Calculated properties

[DFT-r2SCAN] Sn₈Ge₇Si (P3m1, #156) (remark: doubtful): mean density of states in a window of roughly ±0.4 eV centred on EF = 0.126 states/eV per atom
[DFT-PBEsol] La₄YSe₅ (1 1 0) surface (I4/mmm, #139), 8.9 Å slab: calculated bandgap energy = 0.0 eV
[TM] GaAl₃N₃Sb, neutral point defect V_Sb in a sheet, supercell of 32 atoms (remark: doubtful): mean density of states in a window of roughly ±0.4 eV centred on EF = 0.152 states/eV per atom
[HSE06+D3(BJ)] 1T-VS₂: highest spin moment of any atom = 1.255 μ_B
[DFT-r2SCAN] RhPd₃ (I4/mmm, #139), point defect Co_Pd (site 1 of 2), 1/24 substitution: mean density of states in a window of roughly ±0.4 eV centred on EF = 1.086 states/eV per atom, near-EF spin polarization = -29.73 %, total magnetization of the cell = 22.11 μ_B, highest spin moment of any atom = 2.410 μ_B
[DFT-PBEsol] Ir7Rh3 (P-1), Fe substituting for Rh (next to 12 Ir), 1 in 9: energy of substitution = -0.1 eV
[DFT-PBEsol] Ta₂Se (P4/nmm, #129), point defect Au_Ta (14-fold site), 1/16 substitution: mean density of states in a window of roughly ±0.4 eV centred on EF = 0.627 states/eV per atom
[SCAN+rVV10] tsumoite (BiTe), point defect Y_Bi (site 3 of 3), 1/18 substitution (remark: doubtful: it includes the strain energy of another functional's geometry): energy of substitution = -0.8 eV
[BLYP+U+SOC] EuZn2Ge2 (I4/mmm): calculated bandgap energy = 0.0 eV
[r2SCAN+SOC] CaMgNiGe₂ (I4̄m2, #119), point defect Sc_Ca, 1/5 substitution: mean density of states in a window of roughly ±0.4 eV centred on EF = 0.374 states/eV per atom
[DFT-HSE06] In5Al2As7 (I-4m2), Hg substituting for In (site 1 of 3), 1 in 10: calculated maximum gap around the Fermi energy = 0.536 eV, calculated occupied-unoccupied gap = 0.000 eV
[DFT-r2SCAN] MgMnPd6 (I4mm), (100) surface, 7.8 Å film: mean density of states in a window of roughly ±0.2 eV centred on EF = 0.739 states/eV per atom, near-EF spin polarization = -12.93 %, highest spin moment of any atom = 4.249 μ_B